DFT results

| Crystal | Symmetry | Theory | Result |
|---|---|---|---|
| HfO6Th2 | Pbcn | r2SCAN meta-GGA | density 9.77 g/cm^3; formation energy with respect to competing phases 40 meV atom⁻¹; E_coh 7.94 eV atom⁻¹ |
| Fe2Nb4O13 | C2/m | r2SCAN meta-GGA | density 4.56 g/cm^3; formation energy with respect to competing phases 40 meV atom⁻¹; E_coh 6.32 eV atom⁻¹ |
| Li2Tc4O9 | C2/c | r2SCAN meta-GGA | density 5.94 g/cm^3; formation energy with respect to competing phases 78 meV atom⁻¹; E_coh 5.31 eV atom⁻¹ |
| C3SbY2 | C2/m | r2SCAN+rVV10 | density 5.14 g/cm^3; formation energy with respect to competing phases 264 meV atom⁻¹; E_coh 6.19 eV atom⁻¹; total DOS at the Fermi energy 0.21 per eV per atom |
| F6PtSTi | C222_1 | r2SCAN+U+rVV10 | density 5.31 g/cm^3; formation energy with respect to competing phases 19 meV atom⁻¹ |
| MgTi3C2 | P63/mmc | r2SCAN meta-GGA | density 3.87 g/cm^3; E_coh 5.88 eV atom⁻¹; total DOS at the Fermi energy 0.399 per eV per atom |
| NaCaAs | P4/nmm | r2SCAN meta-GGA | density 3.11 g/cm^3; formation energy with respect to competing phases 37 meV atom⁻¹; E_coh 3.03 eV atom⁻¹ |
| Ge3LaSc2 | C2/m | r2SCAN meta-GGA | density 5.70 g/cm^3; formation energy with respect to competing phases 90 meV atom⁻¹; E_coh 4.77 eV atom⁻¹; total DOS at the Fermi energy 0.56 per eV per atom |
| Co3Pd4Sc3Sn4Zr | R3m | r2SCAN meta-GGA | density 8.18 g/cm^3; formation energy with respect to competing phases 46 meV atom⁻¹; E_coh 4.75 eV atom⁻¹; total DOS at the Fermi energy 0.30 per eV per atom |
| Ni2O5Zn2 | R-3m | r2SCAN+U | density 6.36 g/cm^3 |
| BFeSe3 | C2/m | r2SCAN meta-GGA | density 5.20 g/cm^3; formation energy with respect to competing phases 72 meV atom⁻¹; E_coh 3.92 eV atom⁻¹ |
| Ag2HfGeO5 | P21/c | r2SCAN meta-GGA | density 7.62 g/cm^3; formation energy with respect to competing phases 34 meV atom⁻¹; E_coh 5.25 eV atom⁻¹ |